First-principles data

Sb solute at the Cu(111)∥bcc-Ta(110) CSL interface, one solute atom per 0.78 nm², matched at 14:10 surface cells, rotated by 10.2°, Ta strained by 3.1% and -2.7% | GGA-PBEsol (remark: the same calculation in r2SCAN missed its lab check; an idealized interface, with no sites tried inside the Ta; the conductor would break within itself first) | Rice-Wang change in the work of separation per solute atom (negative if embrittling) (solute on the Ta fracture surface): -1.71 eV
TaN (Fm-3m, #225), freestanding NW (wire axis ∥ [111], D = 0.65 nm), 24 atoms per repeat, as Ta12N12 | PBEsol on rescaled r²SCAN geometries (remark: partly reconstructed from the ideal cut; functionals differ widely on its moments) | density of states at the Fermi level (broadened, with the Fermi level inside its gap): 0.0238 states/(eV atom)
bare Co(0001) slab, recoil ejection of Co from the surface, kick 50° from the outward normal at a random open azimuth to the Co atom, which has 9 Co-Co bonds to the surface and is outermost, 0.63 nm² cell at 0 K, one trajectory after a recoil of 8.514 eV | r²SCAN molecular dynamics | force pulling the Co back (at 117.78 fs): 1.08 eV/Å | force pulling the Co back (at 148.63 fs): 0.73 eV/Å | force pulling the Co back (at 194.07 fs): 0.36 eV/Å
freestanding (001)-oriented ZrO2 thin film 6 cation layers thick, cut from the ferroelectric orthorhombic Pca2_1 phase, polar axis c, 1×2 cell, with 2 × (OH⁻ added on the positive face and H⁺ added on the negative face), doped with 1 Ba for Zr and 1 O vacancy per 53 Å² cell, dopants in the outermost cation layer at the polarization's negative face | r²SCAN+rVV10 (remark: not checked against measurements; includes a lasting rearrangement of the host; sensitive to the arrangement of H) | change on doping in the vacuum-level step (polarization's positive face minus polarization's negative face): -0.57 eV
beta-Ga2O3 (C2/m, #12), Hg-on-Ga substitution, charge +1, spin 1, on the Ga site with 6 O at a mean 2.00 Å, about Cs symmetry, nucleus: Ga with 6 O at 1.92 to 2.08 Å, 3.14 Å from the atom with the most spin, mean of 2 alike | DD-PBE0 on HSE06 geometries | quadrupole coupling eQVzz/h of ⁶⁹Ga: 5.72 MHz | net spin on the atom (in its Voronoi cell): -0.004 electrons
surface-hydroxylated m-HfO2(-111) (2.3 OH_t and 2.3 OH_br per nm²), surface O atom (bonded to Hf, and to Zr of the adsorbate; accepting an H bond from O; level with the adsorbate-free surface's top heavy atom) beside the adsorbed product of the step O-Zr(NMe2)3* + H2O → O-Zr(NMe2)2(OH)* + HNMe2 (earlier: Zr(NMe2)4 binds at O-H and loses NMe2 as HNMe2), coverage 0.76 per nm² | r²SCAN+rVV10 (remark: the product may have lower forms) | bond length O-Hf: 2.05 Å | bond length O-Zr (to the adsorbate): 1.94 Å | hydrogen-bond length from H to its acceptor (accepted from O): 1.90 Å
a-InGaO (In:Ga = 1:2), In atom (bonded to 6 O; to 5 O without the defect; 2.66 Å from the defect) at interstitial H (charge +1; as a hydroxyl; nearest metals In at 2.5 Å, In at 2.5 Å, In at 2.7 Å, Ga at 2.7 Å and Ga at 2.7 Å) | HSE06 on r²SCAN geometries (remark: such values missed their lab check, which had only other elements; a learned potential made the glass) | quadrupole coupling C_Q of ¹¹⁵In: 316 MHz
vapor-phase conversion of Mo(CH3)3F3 and Al(CH3)3 into Mo(CH3)4F2 and Al(CH3)2F by exchange of ligands | r²SCAN-D4//ωB97X-D3(BJ) (remark: not checked against measurements) | transition-state enthalpy at 298 K (relative to the separated reactants, singlet path, step 2 of 2): -78.9 kJ/mol
H2O2-induced oxidation in water of the Ge–Si linkage in a Ge(SiH3)(OH)F–SiH3 cluster representing SiGe, 3 further explicit waters, etchant at 1 mol/L, multistep oxidation | r²SCAN-D4/SMD//B3LYP-D4 (remark: this method missed its lab check) | Gibbs energy of the reactant complex relative to the separated reactants (25 °C): 13.5 kJ/mol | Gibbs energy of the first intermediate relative to the separated reactants (with the bond whole, 25 °C): 52.6 kJ/mol | Gibbs energy of the second intermediate relative to the separated reactants (with the bond broken and nothing in its place, 25 °C): 27.6 kJ/mol | Gibbs energy of the third transition state relative to the separated reactants (Ge-O forms, O-O breaks and 3 H transfers, 25 °C): 39.8 kJ/mol | Gibbs energy of the product complex relative to the separated reactants (25 °C): -431.2 kJ/mol
CF2 adsorbate on a clean InAs(110) substrate, coverage 0.64 per nm², intact | r²SCAN+rVV10 (remark: a bond of the surface opens) | net Bader charge on the adsorbate: -0.74 e | vacuum level shift on adsorption: 0.23 eV
the reaction SiH2I2* → SiHI2* + H* on Si-terminated tetragonal WSi2(112) precovered with 5.6 I per nm², 1.24 nm² cell | rev-vdW-DF2 (remark: this method missed its lab check on clean surfaces' barriers; the surface itself rearranges; the layer rearranges into a higher form than its reference, and a lower one may exist; the layer has a lower arrangement that the search missed; the barrier may be too high, as the path starts above the reactants' lowest state; may include a further rebuilding of the surface; a lower path, on which other bonds change too, may exist) | reverse activation barrier from the separately adsorbed products: 2.02 eV
amorphous Ga-Zn oxide (Ga:Zn = 5:1), O atom (neighbours Ga at 1.91 Å (which has 4 O), Ga at 1.92 Å (4 O), Ga at 1.95 Å (5 O); 1.63 Å from the defect) at an O vacancy (charge +2; the missing O was bonded to 2 Ga and 1 Zn; nearest metals Ga at 1.8 Å, Zn at 2.4 Å, Ga at 2.5 Å, Ga at 3.2 Å and Ga at 3.5 Å), 1 eV broadening, energy scale calibrated to ZnO's measured peak | r²SCAN with a full core hole (remark: not checked against measurements; a learned potential made the glass) | peak cross-section of the O K-edge absorption (1st of 3 peaks): 1.41 Mb | peak cross-section of the O K-edge absorption (2nd of 3 peaks): 0.83 Mb | peak cross-section of the O K-edge absorption (3rd of 3 peaks): 0.65 Mb